Computed values

Pd3ZnIn2 [P4/mmm], copper substitutional on palladium (Cu_Pd) (next to 4 In, 6 Pd and 4 Zn), 1 in 12
functional: SOGGA
remark: doubtful: it includes the strain energy of another functional's geometry
ΔE_sub: 0.97 eV

Co2Ni2Cu, thin film exposing the (10-10) face, about 8 Å thick (on the ordered crystal's own axes), with Pt for the outermost Ni
functional: r2SCAN
work function: 4.61 eV

Ag3TaSSe3 [R3m]
functional: BEEF-vdW
volume per atom: 31.2 Å^3/atom

WPtNi2 [I-4m2], neutral tungsten-on-nickel antisite defect (W_Ni) (site 2 of 2), 36-atom cell, from the pure elements
functional: PBEsol
formation energy E_f: 1.39 eV

KAgF5 [C2/m], (100) slab, 4.2 Å film
functional: PBEsol
E_surf: 0.08 J/m²

Mg2Zn3S4Te [Cm]
functional: r2SCAN
lattice parameter a: 6.885 Å
unit-cell edge length b: 3.975 Å
lattice parameter c: 16.67 Å

Mg5HfAg4 [P4/mmm], (110) surface, 6.7 Å film
functional: HSE06
calculated energy gap: 0.00 eV

Ge2MnTe4 [R-3m], bismuth substitutional on manganese (Bi_Mn), 1 in 4
functional: LDA
D(E) averaged from about 0.4 eV below to about 0.4 eV above EF: 0.411 states/eV per atom
spin polarization ratio near the Fermi energy: 38.03 %
total spin magnetic moment of the cell: 9.972 Bohr magnetons
maximum spin magnetic moment on a single atom: 3.998 Bohr magnetons

Na2TaVSe4 [P-6m2], (11-20) slab, 5.2 Å film
functional: PBEsol
E_surf: 0.82 J/m²

KAg3ZrSe4 [P-43m]
functional: evGW0@PBEsol
calculated energy gap: 2.12 eV

Sr2Au2PAs [P-6m2], (11-20) surface, 4.4 Å film
functional: r2SCAN+SOC
ionisation energy: 3.66 eV

LaCuO2 [P63/mmc]
functional: HSE06
calculated widest DOS gap near the Fermi level EF: 3.923 eV
calculated HOMO-LUMO gap: 3.923 eV

RbKMgH4 [I4mm], (100) slab, 8.1 Å film
functional: HSE06
ionisation energy: 4.04 eV

Zr5Si4 [P63/mcm], As substituting for Si (13-fold site), 1 in 16
functional: GAM
D(E) averaged from about 0.4 eV below to about 0.4 eV above EF: 0.479 states/eV per atom

Th3P4-type U3Sb4, germanium substitutional on antimony (Ge_Sb), 6.25% Ge
functional: PBEsol
total spin magnetic moment of the cell: 23.01 Bohr magnetons
maximum spin magnetic moment on a single atom: 1.805 Bohr magnetons

Fr2NiO2 [I4/mmm]
functional: HLE17
maximum spin magnetic moment on a single atom: 1.192 Bohr magnetons

Bi2PoSe2 [R3m], freestanding sheet, 2 layers
functional: r2SCAN+rVV10
CBM effective mass: 0.09 mₑ

BeAg2SnSe4 [I-42m], boron substitutional on beryllium (B_Be), 1 in 4
functional: HSE06
remark: doubtful: it includes the strain energy of another functional's geometry
ΔE_sub: 2.35 eV

Li6S2Se [I4/mmm], (101) slab, 15.8 Å film
functional: vdW-DF
ionisation energy: 5.15 eV

SrRh2Bi2 [P2_1/m], (010) slab, 4.7 Å film
functional: r2SCAN
D(E) averaged from about 0.2 eV below to about 0.2 eV above EF: 0.576 states/eV per atom

ceria (CeO2) [Fm-3m]
functional: r2SCAN
calculated widest DOS gap near the Fermi level EF: 2.198 eV
calculated HOMO-LUMO gap: 2.198 eV
experiment: band gap 3.15 eV

MgLa2YO [P4/mmm], neutral yttrium-on-lanthanum antisite defect (Y_La), 30-atom cell, from the pure elements
functional: PBEsol
formation energy E_f: 0.00 eV

In4GaAs5 [R3m], (11-20) surface, 6.4 Å film
functional: HSE06
ionisation energy: 5.32 eV

Ti2CoNi2Si4 [P3m1], (11-20) surface, 7.7 Å film
functional: r2SCAN
calculated energy gap: 0.00 eV

RbLiSnF6 [P312]
functional: HSE12
calculated energy gap: 8.65 eV

BaSrMgPd [R3m]
functional: PBEsol
D(E) averaged from about 0.2 eV below to about 0.2 eV above EF: 0.704 states/eV per atom
Voigt–Reuss–Hill shear modulus: 5.60 GPa
E_Hill: 15.32 GPa
elastic stiffness constant C11: 35.32 GPa
elastic stiffness constant C12: 25.99 GPa
elastic stiffness constant C13: 10.40 GPa

InAlO3, thin film exposing the (100) face, about 10 Å thick (on the ordered crystal's own axes), with Se for the outermost O
functional: PBEsol
ionisation energy: 5.78 eV

CaRhSn2, (001) film, about 15 Å thick, with Pb for the outermost Sn
functional: rVV10
work function: 3.95 eV

germanium diiodide (GeI2) [R-3m], freestanding sheet, 3 layers
functional: rVV10
hole effective mass mh* harmonically averaged over directions: 1.406 mₑ

Heusler FeCo2Ge [Fm-3m], gold substitutional on germanium (Au_Ge), 1 in 8
functional: vdW-DF2
D(E) averaged from about 0.4 eV below to about 0.4 eV above EF: 1.001 states/eV per atom
spin polarization ratio near the Fermi energy: -56.71 %
total spin magnetic moment of the cell: 43.64 Bohr magnetons
maximum spin magnetic moment on a single atom: 2.852 Bohr magnetons

Cu2HgSiSe2Te2 [Fmm2], (110) surface, 11.8 Å film
functional: r2SCAN
work function: 5.43 eV

Cs6BiSbTe6 [R3m]
functional: HSE06
CBM effective mass: 0.51 mₑ